Within r²SCAN, InYN (P3m1, no. 156) (m/n superlattice, m = 4, n = 4) is found to have a DOS near E$_{F}$ (about ±0.4 eV) of 0.476 states/eV per atom.